Simulation summary

Q: What does harmonic transition-state theory on optB88-vdW//rev-vdW-DF2 give for the elementary step MoF2(ads) + H(ads) → MoF(ads) + HF(ads) on tetragonal MoSi2(110) (Mo/Si termination) (remark: the same calculation in rev-vdW-DF2 missed its lab check on barriers; the saddle is only one stage's, and another may be higher; DFT didn't follow the whole path)?
A: The log10 of the forward rate constant in s⁻¹ at 200 °C, per site at unit coverages is -2.8, the log10 of the forward rate constant in s⁻¹ at 300 °C, per site at unit coverages is 0.1, the log10 of the forward rate constant in s⁻¹ at 400 °C, per site at unit coverages is 2.1 and the lg(k_rev/s⁻¹) at 300 °C, site-normalised, unit coverages is 11.3.